Computed values

Formula	Case	Functional	Remark	Result
In diffusion along the (10-12)[1-210] symmetric tilt grain boundary in hcp Ru	-	r2SCAN	this method missed its lab check	Q along [1-210] (formation + migration) 3.60 eV; Q along [10-1-1] (formation + migration) 4.26 eV; activation energy difference relative to bulk diffusion, along the easiest direction -1.17 eV; ΔQ + E$_{seg}$ for the direction of lowest activation energy, with ΔQ = Q$_{gb}$ − Q$_{bulk}$ -1.84 eV
in-plane N diffusion in the Σ5 (210)/[001] symmetric tilt GB of BCC Mo	-	r2SCAN	this method missed its lab check; may depend on the cell's width	Q along [001] (formation + migration) 0.95 eV; activation energy difference relative to bulk diffusion, along the easiest direction 0.16 eV; ΔQ + E$_{seg}$ for the direction of lowest activation energy, with ΔQ = Q$_{gb}$ − Q$_{bulk}$ -2.10 eV
S diffusion along the Σ19 (331)[1-10] symmetric tilt grain boundary in fcc Cu	-	r2SCAN	this method missed its lab check	Q along [1-10] (formation + migration) 0.47 eV; Q along [11-6] (formation + migration) 0.99 eV; activation energy difference relative to bulk diffusion, along the easiest direction -1.00 eV; ΔQ + E$_{seg}$ for the direction of lowest activation energy, with ΔQ = Q$_{gb}$ − Q$_{bulk}$ -1.66 eV
Zn diffusion along the coincidence interface of Cu(001) with TiN(001)	matched at 13:9 surface cells, rotated by 33.7°, TiN strained by 1.5% and 1.5%	RPBE	the same calculation in r2SCAN missed its lab check; an idealized interface	Q along [110] (formation + migration) 0.85 eV; Q along [-110] (formation + migration) 0.85 eV; activation energy difference relative to bulk diffusion, along the easiest direction -0.79 eV; ΔQ + E$_{seg}$ for the direction of lowest activation energy, with ΔQ = Q$_{gb}$ − Q$_{bulk}$ -0.90 eV
grain boundary diffusion of S along the Σ5 (310)[001] symmetric tilt grain boundary in fcc Rh	-	r2SCAN	this method missed its lab check	Q along [001] (formation + migration) 1.26 eV; Q along [1-30] (formation + migration) 1.24 eV; activation energy difference relative to bulk diffusion, along the easiest direction -0.93 eV; ΔQ + E$_{seg}$ for the direction of lowest activation energy, with ΔQ = Q$_{gb}$ − Q$_{bulk}$ -2.77 eV
N diffusion along the coincidence interface of Mo(110) with TiN(001)	matched at 12:10 surface cells, rotated by 26.2°, TiN strained by -1.9% and -4.1%	r2SCAN	this method missed its lab check; an idealized interface	Q along [-111] (formation + migration) 1.68 eV; Q along [1-12] (formation + migration) 1.76 eV; activation energy difference relative to bulk diffusion, along the easiest direction 0.89 eV; ΔQ + E$_{seg}$ for the direction of lowest activation energy, with ΔQ = Q$_{gb}$ − Q$_{bulk}$ -1.43 eV